Simulation summary

[PET-OMat-S (machine-learned potential)] HfZrO4 (P-4m2), +1.5% biaxial strain in the (001) plane: lowest optical phonon at the zone centre (negative if imaginary) = 27.12 cm⁻¹
[GW (G₀W₀@PBEsol)] Sc-Ta-Pd-Pb compound ScTaPd2Pb2 (R3m): calculated band gap = 0.6 eV
[GW (G₀W₀@PBE)] rhombohedral S2W: calculated band gap = 1.3 eV [observed: optical gap 2.07 eV (3R)]
[LDA (VWN)] rhombohedral InSe, -3% uniaxial strain along [0001], other dimensions held (remark: doubtful: the gap is so narrow that the bands may be crossed or inverted): calculated band gap = 0.1 eV [observed: unstrained InSe (rhombohedral, R3m): band gap 1.32 eV (indirect)]
[HSEsol] strontium lead titanium oxide SrPbTi2O6 (Pmm2): calculated smallest direct gap = 3.493 eV
[PET-OMat-S (machine-learned potential)] Fe2Co3MnNi2 (Pmmm): shear modulus (Hill average) = 81.45 GPa, Young's modulus (Hill average) = 200.8 GPa, Poisson's ratio (Hill average) = 0.232, longitudinal speed of sound in a polycrystal = 5.215 km/s, transverse speed of sound in a polycrystal = 3.079 km/s, elastic Debye temperature = 454.9 K
[GGA-PBE] iron nickel boride FeNi2B3 (C2/m): lattice constant a = 7.355 Å, lattice constant b = 2.891 Å, lattice constant c = 9.043 Å, density = 7.105 g/cm³, mean distance to the nearest neighbour = 1.957 Å, β of the conventional cell = 90.01 °
[GGA-PBEsol] lead zirconium titanium oxide Pb2ZrTiO6 (I4mm): lattice constant a = 5.669 Å, lattice constant c = 8.296 Å, density = 8.090 g/cm³, mean distance to the nearest neighbour = 2.051 Å, shortest distance from Pb to its first shell of neighbours = 2.545 Å, longest distance from Pb to its first shell of neighbours = 2.873 Å